r2SCAN+rVV10 run on orthorhombic K2MnSe2 in Ibam, No. 72, evaluated at temperature T = 300 K finished: median heat-carrier MFP = 17 nm, median phonon group velocity (heat-carrying modes) = 1.7 km s⁻¹, median τ of heat-carrying phonons = 8.2 ps
r²SCAN run on orthorhombic Ca2O4Ti in Pnma, No. 62, evaluated at temperature T = 600 K finished: median heat-carrier MFP = 15 nm, median phonon group velocity (heat-carrying modes) = 3.5 km s⁻¹, median τ of heat-carrying phonons = 3.9 ps
r²SCAN run on monoclinic O8Sr3Ta2 in C2/c, No. 15, evaluated at temperature T = 600 K finished: median heat-carrier MFP = 25 nm, median phonon group velocity (heat-carrying modes) = 2.5 km s⁻¹, median τ of heat-carrying phonons = 7.5 ps
r²SCAN run on orthorhombic AsCaPSrZn in Cmc2_1, No. 36, evaluated at temperature T = 300 K finished: median heat-carrier MFP = 33 nm, median phonon group velocity (heat-carrying modes) = 2.5 km s⁻¹, median τ of heat-carrying phonons = 11 ps
r²SCAN run on orthorhombic BeN2Sn in Pna2_1, No. 33, evaluated at temperature T = 600 K finished: median heat-carrier MFP = 37 nm, median phonon group velocity (heat-carrying modes) = 3.4 km s⁻¹, median τ of heat-carrying phonons = 10 ps
r²SCAN run on monoclinic O6PdSe2 in P2_1/c, No. 14, evaluated at temperature T = 300 K finished: median heat-carrier MFP = 85 nm, median phonon group velocity (heat-carrying modes) = 2.7 km s⁻¹, median τ of heat-carrying phonons = 27 ps
r²SCAN run on monoclinic GeSiTi2 in P2_1/m, No. 11, evaluated at temperature T = 300 K finished: median heat-carrier MFP = 40 nm, median phonon group velocity (heat-carrying modes) = 3.4 km s⁻¹, median τ of heat-carrying phonons = 11 ps
r²SCAN run on KY3F10 in Fm-3m, at 300 K finished: median heat-carrier MFP = 34 nm, median phonon group velocity (heat-carrying modes) = 2.9 km s⁻¹, median τ of heat-carrying phonons = 7.5 ps
r2SCAN+U run on monoclinic Cr2O6Zn in C2/m, No. 12, evaluated at temperature T = 300 K finished: median heat-carrier MFP = 2.2 nm, median phonon group velocity (heat-carrying modes) = 2.8 km s⁻¹, median τ of heat-carrying phonons = 0.82 ps
r2SCAN+rVV10 run on orthorhombic In2S4Sr in Cccm, No. 66, evaluated at temperature T = 600 K finished: median heat-carrier MFP = 18 nm, median phonon group velocity (heat-carrying modes) = 2.0 km s⁻¹, median τ of heat-carrying phonons = 8.3 ps
r²SCAN run on orthorhombic BaSi2 in Pnma, No. 62, evaluated at temperature T = 600 K finished: median heat-carrier MFP = 16 nm, median phonon group velocity (heat-carrying modes) = 2.2 km s⁻¹, median τ of heat-carrying phonons = 7.4 ps
r²SCAN run on low clinoenstatite MgO3Si, evaluated at temperature T = 600 K finished: median heat-carrier MFP = 16 nm, median phonon group velocity (heat-carrying modes) = 4.4 km s⁻¹, median τ of heat-carrying phonons = 2.9 ps